Relaxed structures from a DFT study of interstitial Ag in Al2O3 (R-3c)

They can include metastable forms and reference structures, such as a clean host or a free molecule. Learned potentials proposed many of the starting structures, and made any amorphous part.

A periodic cell (AgAl76O114, charge -1), relaxed in HSE06:
191
Lattice="4.7596 10.9917 -4.3321 7.1393 -9.6178 -4.3321 -11.8989 -1.374 -4.3321" pbc="T T T"
O -1.783 0.164 -11.683
O 0.965 -1.404 -11.566
Al 0.032 0.047 -10.826
Al -0.007 -2.745 -10.641
Al 2.404 1.381 -10.581
Al -2.41 1.408 -10.524
O 4.025 -1.261 -9.762
O 6.227 -0.012 -9.75
O 4.052 1.26 -9.755
O -3.105 5.38 -9.75
O -3.106 -5.397 -9.743
O -0.92 -4.134 -9.714
O -3.144 -2.867 -9.692
O 1.652 -2.899 -9.703
O -0.717 -1.248 -9.664
O -3.332 0.014 -9.691
O -0.744 1.292 -9.663
O -3.135 2.879 -9.726
O 1.65 2.858 -9.744
O -0.931 4.123 -9.744
O 1.482 0.086 -9.618
Al -4.752 -5.487 -8.907
Al 0.002 -5.493 -8.899
Al -2.384 -1.379 -8.883
Al 2.376 -1.383 -8.905
Al 7.141 -1.391 -8.91
Al 4.771 2.742 -8.913
Al -4.787 2.762 -8.893
Al -0.004 2.768 -8.884
Al -2.369 6.864 -8.907
Al -4.785 -8.228 -8.418
Al -2.364 -4.117 -8.406
Al 2.373 -4.124 -8.421
Al -4.751 0.009 -8.411
Al 4.769 -0.008 -8.429
Al -2.399 4.124 -8.419
Al 2.377 4.094 -8.437
Al -4.739 8.224 -8.381
Al 9.494 -0.082 -8.302
Al 0.003 0 -8.315
O -1.644 -8.356 -7.585
O -6.43 -8.333 -7.554
O -4.038 -6.764 -7.585
O 0.735 -6.768 -7.578
O -6.218 -5.496 -7.584
O -1.464 -5.515 -7.583
O 3.299 -5.499 -7.578
O -4.033 -4.251 -7.585
O 0.731 -4.258 -7.575
O 5.486 -4.236 -7.585
O -6.395 -2.636 -7.593
O -1.649 -2.636 -7.555
O 3.124 -2.638 -7.591
O 7.858 -2.644 -7.572
O -3.84 -1.368 -7.57
O 5.68 -1.381 -7.585
O -6.381 -0.094 -7.572
O 3.138 -0.122 -7.589
O 7.835 -0.121 -7.561
O -4.036 1.502 -7.571
O 0.726 1.511 -7.551
O 5.493 1.485 -7.585
O 3.311 2.734 -7.6
O -6.223 2.759 -7.58
O -1.471 2.766 -7.574
O 8.02 2.774 -7.57
O -4.047 4.018 -7.577
O 0.721 4.003 -7.585
O 5.479 4.009 -7.589
O 3.085 5.547 -7.605
O -6.419 5.632 -7.612
O -1.673 5.595 -7.578
O 0.826 6.798 -7.597
O -3.816 6.855 -7.58
O -1.647 8.128 -7.583
O -4.008 9.751 -7.592
O -3.845 -9.605 -7.539
O 0.926 -1.382 -7.544
O -1.656 -0.107 -7.538
O 10.361 -1.416 -7.418
Al -2.386 -6.878 -6.751
Al 2.407 1.374 -6.77
Al 4.731 5.473 -6.754
Al -7.148 -6.857 -6.738
Al 2.384 -6.876 -6.735
Al -4.76 -2.758 -6.749
Al 0.013 -2.787 -6.677
Al 4.761 -2.753 -6.747
Al 9.5 -2.786 -6.69
Al -7.129 1.383 -6.735
Al -2.39 1.391 -6.736
Al 7.132 1.386 -6.726
Al -4.785 5.504 -6.737
Al -0.043 5.47 -6.735
Al -2.364 9.616 -6.746
Al 2.302 6.824 -6.351
Al 2.407 -9.63 -6.256
Al -4.778 -5.505 -6.27
Al 0 -5.51 -6.26
Al 4.758 -5.493 -6.252
Al -7.103 -1.353 -6.257
Al -2.396 -1.387 -6.251
Al 2.396 -1.391 -6.266
Al -9.513 2.736 -6.259
Al 4.766 2.749 -6.261
Al -4.758 2.756 -6.252
Al 0.019 2.765 -6.259
Al -2.391 6.863 -6.257
Al 7.154 6.858 -6.27
Al 7.133 -1.373 -6.248
O -3.346 -2.775 -5.47
O 1.478 -2.77 -5.461
O -10.129 -1.445 -5.511
O 1.695 0.17 -5.519
O -0.918 1.395 -5.453
O 3.96 6.67 -5.461
O 4.041 -9.738 -5.415
O 1.656 -8.138 -5.422
O 6.369 -8.009 -5.401
O -0.924 -6.89 -5.428
O 3.824 -6.858 -5.408
O -3.129 -5.641 -5.445
O 1.644 -5.614 -5.407
O 6.411 -5.562 -5.422
O -5.501 -4.021 -5.43
O -0.735 -4.047 -5.445
O 4.028 -4.01 -5.421
O -8.014 -2.744 -5.423
O 6.214 -2.747 -5.417
O -5.479 -1.483 -5.411
O -0.74 -1.503 -5.396
O 4.04 -1.484 -5.416
O -7.837 0.128 -5.413
O -3.108 0.115 -5.414
O 6.407 0.118 -5.416
O -10.435 1.375 -5.409
O -5.668 1.38 -5.409
O 3.861 1.383 -5.423
O -7.861 2.634 -5.413
O -3.107 2.638 -5.411
O 6.404 2.648 -5.41
O 1.673 2.66 -5.426
O -5.492 4.223 -5.416
O -0.736 4.228 -5.413
O 4.033 4.213 -5.415
O -3.302 5.487 -5.414
O 1.434 5.482 -5.419
O 6.202 5.505 -5.42
O -0.745 6.75 -5.406
O 1.679 8.335 -5.424
O 6.492 8.36 -5.427
Al 4.702 8.216 -4.965
Al 0.051 0.019 -4.773
Al -2.399 -4.173 -4.677
Al 2.353 -4.1 -4.59
Al -9.487 0.016 -4.582
Al -4.749 -0.003 -4.566
Al 4.776 0.005 -4.576
Al -2.386 4.126 -4.566
Al 2.384 4.133 -4.574
Al 4.719 -8.238 -4.548
Ag 4.47 10.518 -4.511
Al 2.367 -6.855 -4.094
Al -4.753 -2.767 -4.096
Al 4.771 -2.754 -4.109
Al -7.121 1.375 -4.091
Al -2.372 1.382 -4.098
Al 2.417 1.395 -4.123
Al -0.001 5.491 -4.087
Al 4.749 5.517 -4.083
Al -0.089 -2.663 -3.888
O 1.046 -1.125 -3.56
O -1.903 -3.001 -3.44
O 3.142 -2.876 -3.261
O -4.019 -1.27 -3.254
O -1.427 0.013 -3.333
O 3.376 0.038 -3.27
O 0.744 1.322 -3.319
O -1.652 2.868 -3.256
O 3.095 -5.376 -3.246
O 0.902 -4.105 -3.237
O -6.2 -0.001 -3.249
O -4.016 1.261 -3.248
O 3.12 2.86 -3.246
O 0.923 4.122 -3.245
O 3.104 5.371 -3.244
Al -2.333 -1.429 -2.445
Al 2.501 -1.367 -2.442
Al -0.007 2.758 -2.392
Al 0.14 -0.103 -2.331
O -0.523 -1.929 -2.183

A periodic cell (AgAl76O114, net moment 1 μB), relaxed in HSE06:
191
Lattice="4.7596 10.9917 -4.3321 7.1393 -9.6178 -4.3321 -11.8989 -1.374 -4.3321" pbc="T T T"
Ag 0 0 -12.727
Al 0.024 -2.802 -10.59
Al 0 0 -10.551
Al -2.438 1.38 -10.59
Al 2.414 1.422 -10.59
O -3.105 -5.37 -9.753
O -3.111 -2.85 -9.753
O 4.023 -1.269 -9.753
O 6.203 -0.004 -9.753
O -0.913 4.119 -9.753
O -3.098 5.374 -9.753
O -0.927 -4.127 -9.741
O 1.662 -2.885 -9.704
O -3.33 0.003 -9.704
O 4.038 1.261 -9.741
O -3.111 2.866 -9.741
O 1.667 2.882 -9.704
O -0.711 -1.327 -9.607
O 1.505 0.048 -9.607
O -0.794 1.279 -9.607
Al -4.753 -5.46 -8.907
Al 0.004 -5.496 -8.904
Al -2.412 -1.386 -8.871
Al 2.406 -1.396 -8.871
Al 7.104 -1.386 -8.907
Al -4.762 2.745 -8.904
Al 0.006 2.781 -8.871
Al 4.758 2.752 -8.904
Al -2.352 6.846 -8.907
Al -4.754 -8.152 -8.422
Al -2.376 -4.121 -8.421
Al 2.381 -4.132 -8.419
Al -4.769 0.004 -8.419
Al 4.757 0.002 -8.421
Al 9.437 -0.041 -8.422
Al -2.38 4.118 -8.421
Al 2.388 4.128 -8.419
Al -4.683 8.193 -8.422
Al 0 0 -8.146
O -3.635 -9.262 -7.557
O -6.412 -8.364 -7.584
O -1.523 -8.297 -7.561
O -4.018 -6.684 -7.588
O 0.754 -6.737 -7.583
O -6.215 -5.49 -7.581
O -1.449 -5.487 -7.58
O 3.306 -5.491 -7.575
O -4.031 -4.206 -7.588
O 0.728 -4.234 -7.575
O 5.49 -4.231 -7.578
O -6.409 -2.639 -7.578
O -1.668 -2.644 -7.556
O 3.111 -2.644 -7.569
O 7.862 -2.637 -7.581
O -3.846 -1.372 -7.569
O 5.658 -1.388 -7.588
O 10.45 -1.371 -7.584
O -6.409 -0.117 -7.575
O 3.124 -0.123 -7.556
O 7.798 -0.138 -7.588
O -4.031 1.487 -7.575
O 5.477 1.489 -7.58
O 9.839 1.483 -7.556
O -6.211 2.715 -7.583
O 3.303 2.748 -7.575
O -1.456 2.767 -7.556
O 7.947 2.829 -7.561
O -4.028 3.999 -7.58
O 0.735 4.016 -7.569
O 5.457 4.022 -7.583
O -6.424 5.468 -7.561
O -1.627 5.594 -7.588
O 3.103 5.609 -7.575
O -3.78 6.822 -7.588
O 0.919 6.87 -7.578
O -6.204 7.779 -7.556
O -1.647 8.127 -7.581
O -4.038 9.735 -7.584
O 0.937 -1.393 -7.517
O -1.675 -0.115 -7.517
O 0.738 1.508 -7.517
Al -7.135 -6.868 -6.741
Al -2.364 -6.863 -6.743
Al 2.387 -6.866 -6.735
Al -0.011 -2.777 -6.723
Al 4.76 -2.754 -6.736
Al -4.765 -2.746 -6.736
Al 9.515 -2.745 -6.741
Al -7.14 1.366 -6.735
Al -2.4 1.398 -6.723
Al 2.411 1.379 -6.723
Al 7.125 1.384 -6.743
Al -4.761 5.479 -6.743
Al 0.005 5.5 -6.737
Al 4.752 5.5 -6.735
Al -2.381 9.613 -6.741
Al 2.362 -9.618 -6.269
Al -4.748 -5.489 -6.263
Al 0.004 -5.499 -6.258
Al 4.759 -5.491 -6.259
Al -7.135 -1.376 -6.259
Al 7.128 -1.367 -6.263
Al -4.765 2.746 -6.258
Al -9.511 2.764 -6.269
Al 4.761 2.753 -6.258
Al -2.38 6.857 -6.263
Al 2.376 6.867 -6.259
Al 7.149 6.854 -6.269
Al -2.401 -1.38 -6.233
Al 2.396 -1.389 -6.233
Al 0.005 2.77 -6.233
O 4.008 -9.743 -5.464
O 6.336 -8.089 -5.533
O -10.173 -1.443 -5.533
O -10.442 1.401 -5.464
O 6.434 8.343 -5.464
O 3.837 9.532 -5.533
O 1.637 -8.125 -5.428
O -0.917 -6.856 -5.403
O 3.817 -6.853 -5.419
O -3.104 -5.598 -5.414
O 1.646 -5.597 -5.409
O 6.412 -5.58 -5.412
O -5.479 -4.014 -5.417
O -0.728 -4.015 -5.412
O 4.035 -4.008 -5.417
O -8.039 -2.763 -5.412
O -3.309 -2.75 -5.407
O 1.458 -2.758 -5.406
O 6.216 -2.738 -5.417
O -5.489 -1.491 -5.417
O -0.733 -1.494 -5.428
O 4.037 -1.491 -5.407
O -7.844 0.121 -5.419
O -3.117 0.116 -5.406
O 1.66 0.113 -5.428
O 6.4 0.111 -5.414
O -5.67 1.372 -5.409
O -0.928 1.382 -5.428
O 3.841 1.377 -5.412
O -7.855 2.645 -5.428
O -3.113 2.638 -5.412
O 1.659 2.642 -5.406
O 6.396 2.634 -5.403
O -5.479 4.222 -5.403
O -0.727 4.241 -5.407
O 4.024 4.224 -5.409
O -3.296 5.487 -5.414
O 1.454 5.499 -5.417
O 6.218 5.48 -5.428
O 4.026 6.732 -5.419
O -0.737 6.752 -5.417
O 1.627 8.343 -5.412
Al 0 0 -4.651
Al 4.671 -8.24 -4.574
Al -2.383 -4.124 -4.57
Al 2.387 -4.115 -4.573
Al -4.757 -0.01 -4.573
Al 4.763 -0.002 -4.57
Al -9.472 0.075 -4.574
Al -2.38 4.126 -4.57
Al 2.37 4.125 -4.573
Al 4.801 8.165 -4.574
Al 2.333 -6.832 -4.091
Al -4.762 -2.753 -4.092
Al -0.002 -2.762 -4.093
Al 4.765 -2.747 -4.092
Al -7.083 1.395 -4.091
Al -2.391 1.383 -4.093
Al 2.393 1.38 -4.093
Al 4.75 5.437 -4.091
Al -0.003 5.5 -4.092
O 3.11 -5.368 -3.253
O 0.92 -4.125 -3.25
O -1.662 -2.871 -3.268
O 3.119 -2.86 -3.263
O -4.037 -1.271 -3.263
O 0.747 -1.259 -3.307
O -6.204 -0.009 -3.253
O -1.464 -0.017 -3.307
O 3.317 -0.004 -3.268
O -4.032 1.265 -3.25
O 0.717 1.276 -3.307
O -1.655 2.875 -3.268
O 3.112 2.859 -3.25
O 0.917 4.132 -3.263
O 3.094 5.378 -3.253
Al -2.398 -1.385 -2.426
Al 2.398 -1.384 -2.426
Al 0 2.769 -2.426
Al 0 0 -2.134

A periodic cell (AgAl76O114, charge +2, net moment 1 μB), relaxed in HSE06:
191
Lattice="4.7596 10.9917 -4.3321 7.1393 -9.6178 -4.3321 -11.8989 -1.374 -4.3321" pbc="T T T"
Al 0.022 -0.018 -11.047
Al 0.001 -2.758 -10.583
Al 2.383 1.378 -10.588
Al -2.38 1.37 -10.402
O 4.019 -1.263 -9.752
O 4.035 1.265 -9.752
O 1.657 2.864 -9.757
O -0.923 4.132 -9.754
O -3.11 5.389 -9.753
O -3.108 -5.391 -9.745
O -0.924 -4.126 -9.742
O -3.106 -2.872 -9.74
O 1.65 -2.861 -9.747
O -0.715 -1.273 -9.738
O -3.314 -0.015 -9.706
O 1.463 -0.001 -9.747
O 6.185 -0.034 -9.732
O -0.712 1.26 -9.714
O -3.115 2.873 -9.716
O 8.67 1.176 -9.577
Al -4.755 -5.495 -8.904
Al -0.002 -5.49 -8.906
Al -2.37 -1.402 -8.904
Al 2.381 -1.379 -8.907
Al 7.125 -1.391 -8.885
Al 4.75 2.747 -8.901
Al -4.786 2.752 -8.911
Al 0.019 2.77 -8.915
Al -2.378 6.875 -8.91
Al -4.735 -8.23 -8.404
Al -2.382 -4.127 -8.418
Al 2.377 -4.113 -8.43
Al 9.499 -0.057 -8.376
Al -4.779 -0.022 -8.413
Al 0.027 -0.004 -8.417
Al 4.748 -0.002 -8.42
Al -2.39 4.15 -8.425
Al 2.388 4.124 -8.426
Al -4.757 8.238 -8.422
O -3.842 -9.621 -7.577
O -1.657 -8.356 -7.587
O -4.029 -6.755 -7.588
O 0.7 -6.751 -7.585
O -6.215 -5.507 -7.596
O -1.462 -5.493 -7.577
O 3.326 -5.498 -7.577
O -4.032 -4.237 -7.579
O 0.732 -4.237 -7.576
O 5.492 -4.198 -7.59
O -6.413 -2.636 -7.578
O -1.65 -2.641 -7.576
O 3.107 -2.635 -7.582
O 7.869 -2.638 -7.578
O -3.837 -1.384 -7.574
O 0.928 -1.374 -7.575
O 5.678 -1.367 -7.577
O 10.445 -1.391 -7.573
O -6.416 -0.117 -7.572
O -1.644 -0.125 -7.612
O 3.107 -0.113 -7.583
O -4.048 1.488 -7.615
O 0.744 1.495 -7.587
O 5.49 1.487 -7.589
O -6.223 2.748 -7.581
O 3.304 2.748 -7.582
O -1.445 2.763 -7.622
O -4.045 4.021 -7.591
O 0.737 4.017 -7.594
O 5.475 4.01 -7.58
O -6.41 5.609 -7.581
O -1.653 5.62 -7.589
O 3.109 5.602 -7.581
O -3.836 6.874 -7.587
O 0.924 6.877 -7.582
O -6.416 8.131 -7.59
O -1.651 8.139 -7.583
O -4.038 9.731 -7.583
O -6.387 -8.369 -7.518
O 7.856 -0.134 -7.538
O 10.23 1.434 -7.482
O 8.032 2.774 -7.495
Al -2.38 1.378 -6.926
Al -0.002 5.504 -6.754
Al -7.138 -6.853 -6.726
Al -2.379 -6.869 -6.739
Al 2.295 -6.797 -6.747
Al -4.763 -2.754 -6.739
Al 9.518 -2.759 -6.731
Al 0.006 -2.748 -6.743
Al 4.755 -2.709 -6.742
Al -7.142 1.37 -6.741
Al 2.388 1.374 -6.744
Al 7.111 1.354 -6.709
Al -4.761 5.506 -6.746
Al 4.756 5.498 -6.734
Al -2.41 9.603 -6.741
Al -4.756 -5.489 -6.257
Al -0.034 -5.479 -6.254
Al 4.777 -5.383 -6.278
Al -7.14 -1.375 -6.257
Al -2.381 -1.39 -6.271
Al 2.383 -1.376 -6.262
Al 4.751 2.748 -6.253
Al -9.489 2.763 -6.255
Al -4.782 2.766 -6.282
Al 0.029 2.768 -6.288
Al 2.384 6.83 -6.254
Al -2.379 6.881 -6.266
Al 7.134 6.87 -6.253
Al 2.29 -9.679 -6.21
Al 7.141 -1.383 -6.242
O -3.132 0.125 -5.479
O -0.893 1.348 -5.501
O -3.091 2.688 -5.515
O -0.717 4.256 -5.459
O 1.676 -8.118 -5.421
O -0.92 -6.87 -5.415
O -3.106 -5.608 -5.418
O 1.642 -5.602 -5.415
O 6.41 -5.64 -5.441
O -5.487 -4.007 -5.418
O -0.735 -4.002 -5.413
O 4.023 -3.983 -5.416
O -8.057 -2.751 -5.419
O 6.216 -2.755 -5.414
O -3.304 -2.737 -5.4
O 1.454 -2.744 -5.413
O -10.219 -1.493 -5.411
O -5.49 -1.489 -5.408
O -0.731 -1.482 -5.418
O 4.03 -1.48 -5.416
O -7.862 0.112 -5.409
O 1.664 0.112 -5.416
O 6.403 0.105 -5.403
O -10.443 1.372 -5.427
O -5.677 1.377 -5.419
O 3.836 1.374 -5.414
O -7.86 2.635 -5.413
O 1.65 2.635 -5.407
O 6.395 2.627 -5.41
O -5.483 4.235 -5.406
O 4.032 4.235 -5.414
O -3.306 5.513 -5.423
O 1.461 5.489 -5.42
O 6.212 5.496 -5.421
O -0.73 6.76 -5.418
O 4.032 6.757 -5.414
O 1.647 8.32 -5.406
O 6.407 8.359 -5.42
O 3.813 9.62 -5.419
O 6.459 -8.218 -5.32
O 3.86 -6.784 -5.346
Al -2.387 -4.126 -4.574
Al 2.377 -4.108 -4.566
Al -9.509 -0.001 -4.567
Al -4.784 -0.014 -4.593
Al 0.038 -0.016 -4.607
Al 4.751 -0.002 -4.57
Al 2.391 4.124 -4.577
Al -2.359 4.179 -4.621
Al 4.762 8.235 -4.567
Al -2.364 1.428 -4.469
Al 4.743 -8.297 -4.195
Al 2.342 -6.854 -4.057
Al 0.002 -2.761 -4.098
Al -4.764 -2.749 -4.092
Al 4.766 -2.744 -4.09
Al -7.15 1.375 -4.097
Al 2.389 1.374 -4.096
Al 0.015 5.513 -4.111
Al 4.758 5.501 -4.089
O -1.531 2.946 -3.419
O 0.926 -4.126 -3.252
O 3.114 -2.867 -3.252
O -1.48 -0.086 -3.318
O -4.079 1.348 -3.344
O 0.954 4.156 -3.264
O 3.11 -5.388 -3.246
O -1.643 -2.887 -3.249
O 0.738 -1.268 -3.249
O -4.03 -1.23 -3.224
O -6.215 0.002 -3.237
O 3.3 0 -3.249
O 0.703 1.248 -3.244
O 3.105 2.857 -3.244
O 3.12 5.385 -3.244
Al 0.089 2.809 -2.454
Al -2.397 -1.487 -2.386
Al 2.413 -1.391 -2.411
Ag -2.38 1.374 -2.166
Al 0.085 -0.073 -1.917

A periodic cell (AgAl76O114, charge +3, net moment 2 μB), relaxed in HSE06:
191
Lattice="4.7596 10.9917 -4.3321 7.1393 -9.6178 -4.3321 -11.8989 -1.374 -4.3321" pbc="T T T"
Al 0.024 -0.017 -11.046
Al 0.004 -2.758 -10.582
Al 2.384 1.382 -10.582
Al -2.38 1.374 -10.377
O -3.105 -2.868 -9.752
O 4.025 -1.261 -9.753
O 4.04 1.266 -9.756
O 1.656 2.866 -9.752
O -3.107 -5.389 -9.745
O -0.923 -4.124 -9.743
O 1.651 -2.859 -9.747
O -0.715 -1.27 -9.745
O -3.313 -0.015 -9.711
O 1.464 0.001 -9.749
O 6.195 -0.024 -9.74
O -0.71 1.26 -9.711
O -3.116 2.877 -9.711
O -0.922 4.138 -9.745
O -3.113 5.389 -9.749
Al -4.75 -5.483 -8.899
Al -0.002 -5.487 -8.907
Al -2.369 -1.403 -8.91
Al 2.385 -1.376 -8.91
Al 7.126 -1.387 -8.893
Al 4.744 2.75 -8.899
Al -4.79 2.753 -8.91
Al 0.02 2.772 -8.91
Al -2.38 6.875 -8.91
Al -4.717 -8.207 -8.376
Al -2.379 -4.127 -8.419
Al 2.374 -4.108 -8.43
Al 9.53 -0.056 -8.376
Al -4.779 -0.024 -8.418
Al 0.031 -0.005 -8.418
Al 4.751 0.003 -8.421
Al 2.384 4.125 -8.419
Al -2.391 4.151 -8.418
Al -4.757 8.235 -8.421
O -3.848 -9.62 -7.581
O -1.658 -8.356 -7.584
O 0.697 -6.751 -7.588
O -4.019 -6.742 -7.578
O -6.213 -5.502 -7.595
O -1.459 -5.491 -7.576
O 3.337 -5.507 -7.568
O -4.031 -4.233 -7.581
O 0.737 -4.239 -7.572
O 5.493 -4.233 -7.582
O -6.413 -2.637 -7.586
O -1.647 -2.641 -7.579
O 3.114 -2.637 -7.583
O 7.871 -2.63 -7.584
O -3.837 -1.39 -7.584
O 0.931 -1.375 -7.576
O 5.688 -1.365 -7.583
O 10.45 -1.392 -7.578
O -6.416 -0.118 -7.576
O -1.643 -0.129 -7.617
O 3.11 -0.114 -7.586
O 7.872 -0.102 -7.581
O -4.05 1.488 -7.617
O 0.742 1.494 -7.584
O 5.492 1.493 -7.595
O -6.224 2.747 -7.579
O 3.302 2.748 -7.581
O -1.446 2.763 -7.617
O -4.044 4.018 -7.584
O 0.731 4.017 -7.579
O 5.468 4.012 -7.578
O -6.41 5.607 -7.581
O -1.654 5.616 -7.576
O 3.105 5.603 -7.576
O -3.836 6.873 -7.586
O 0.923 6.88 -7.572
O -6.418 8.132 -7.595
O -1.652 8.137 -7.583
O -4.041 9.731 -7.583
O -6.366 -8.35 -7.498
O 10.231 1.444 -7.498
O 8.035 2.784 -7.498
Al -2.38 1.374 -6.951
Al -2.372 -6.865 -6.731
Al -7.136 -6.84 -6.714
Al 2.277 -6.783 -6.749
Al -4.766 -2.756 -6.746
Al 9.52 -2.757 -6.731
Al 0.009 -2.747 -6.746
Al 4.759 -2.705 -6.744
Al -7.143 1.366 -6.746
Al 2.39 1.373 -6.746
Al 7.112 1.362 -6.714
Al -4.764 5.506 -6.746
Al -0.005 5.503 -6.746
Al 4.751 5.5 -6.731
Al -2.417 9.596 -6.744
Al -4.753 -5.487 -6.25
Al -0.037 -5.475 -6.252
Al -7.147 -1.379 -6.266
Al -2.383 -1.404 -6.282
Al 2.388 -1.378 -6.266
Al 7.144 -1.381 -6.25
Al 4.749 2.749 -6.25
Al -9.482 2.769 -6.252
Al -4.784 2.765 -6.282
Al 0.027 2.76 -6.282
Al 2.38 6.827 -6.252
Al -2.38 6.879 -6.266
Al 7.131 6.869 -6.25
Al 2.254 -9.663 -6.247
Al 4.783 -5.364 -6.247
O -3.153 0.106 -5.498
O -0.895 1.338 -5.498
O -3.091 2.677 -5.498
O 1.678 -8.107 -5.428
O -0.919 -6.866 -5.413
O -3.106 -5.607 -5.411
O 1.653 -5.604 -5.414
O 6.418 -5.644 -5.428
O -5.488 -4.01 -5.415
O -0.733 -4.001 -5.413
O 4.021 -3.979 -5.408
O -8.06 -2.753 -5.421
O 6.216 -2.758 -5.424
O -3.306 -2.741 -5.401
O 1.454 -2.742 -5.412
O -10.216 -1.492 -5.408
O -5.5 -1.502 -5.419
O -0.736 -1.478 -5.415
O 4.034 -1.481 -5.421
O -7.861 0.112 -5.412
O 1.671 0.11 -5.418
O 6.408 0.105 -5.417
O -10.439 1.37 -5.414
O -5.671 1.376 -5.415
O 3.838 1.374 -5.415
O -7.858 2.635 -5.413
O 1.647 2.629 -5.401
O 6.397 2.628 -5.413
O -5.481 4.234 -5.401
O -0.732 4.224 -5.415
O 4.029 4.236 -5.411
O -3.311 5.514 -5.419
O 1.452 5.487 -5.413
O 6.209 5.497 -5.42
O -0.732 6.752 -5.412
O 4.026 6.759 -5.413
O 1.647 8.356 -5.414
O 6.403 8.361 -5.424
O 3.802 9.629 -5.428
O 3.937 -9.713 -5.333
O 6.443 -8.222 -5.333
O 3.898 -6.797 -5.333
Al -2.386 -4.128 -4.575
Al 2.376 -4.104 -4.561
Al -9.501 -0.006 -4.561
Al -4.802 -0.037 -4.621
Al 0.054 -0.018 -4.621
Al 4.755 -0.003 -4.578
Al 2.389 4.119 -4.575
Al -2.391 4.178 -4.621
Al 4.766 8.23 -4.567
Al -2.38 1.374 -4.503
Al 4.76 -8.244 -4.161
Al -4.769 -2.76 -4.098
Al 0.004 -2.766 -4.104
Al 4.766 -2.741 -4.089
Al -7.157 1.38 -4.104
Al 2.395 1.372 -4.098
Al 0.014 5.509 -4.104
Al 4.754 5.498 -4.086
Al 2.326 -6.851 -4.044
O 0.926 -4.128 -3.252
O -1.641 -2.89 -3.256
O 3.113 -2.869 -3.251
O 0.727 -1.266 -3.25
O -1.519 -0.073 -3.331
O -6.219 0.004 -3.25
O 3.298 -0.004 -3.251
O -4.063 1.352 -3.331
O -1.557 2.843 -3.331
O 0.944 4.146 -3.256
O 3.115 -5.392 -3.249
O -4.038 -1.226 -3.236
O 0.701 1.238 -3.236
O 3.1 2.856 -3.24
O 3.114 5.383 -3.244
Al -2.404 -1.506 -2.417
Al 2.417 -1.395 -2.412
Al 0.126 2.793 -2.417
Ag -2.38 1.374 -2.166
Al 0.102 -0.086 -1.915
